Computed values

r²SCAN gives Ca5LaN4 [C2/m] an energy of formation of -1.0 eV/atom.

PBEsol gives Ag5STe2 [C2/c, No. 15] an energy of formation of 0.0 eV/atom.

PBEsol gives Al4Au8Ba3Sn4Sr [I4mm, No. 107] an energy of formation of -0.6 eV/atom.

MACE-MPA-0 (machine-learned potential) predicts that NaCl-type ErS (remark: not the ground state) has an energy of formation of -2.0 eV/atom.

PET-OMat-S (machine-learned potential) gives PtSi2Zr2 [P4/mbm, No. 127] an energy of formation of -1.0 eV/atom.

r2SCAN-L gives Al3Ca2GaNi4 [C222, No. 21] (remark: doubtful: it includes the strain energy of another functional's geometry) an energy of formation of -0.4 eV/atom.

PET-OMat-S (machine-learned potential) gives Li4BaBi2 [R-3m] an energy of formation of -0.7 eV/atom.

r²SCAN predicts that NiPtRh6 [Cmmm, No. 65] has an energy of formation of 0.0 eV/atom.

PBEsol gives FeV2 [P-3m1, No. 164] an energy of formation of -0.2 eV/atom.

HSE06 predicts that AlBi2InN4Sc8 [Imm2, No. 44] (remark: doubtful: it includes the strain energy of another functional's geometry) has an energy of formation of -1.2 eV/atom.

HSE06 predicts that O3OsTl [R-3, No. 148] (remark: doubtful: it includes the strain energy of another functional's geometry) has an energy of formation of -0.7 eV/atom.

PBEsol predicts that BaGdO3 [R-3c, No. 167] has an energy of formation of -2.8 eV/atom.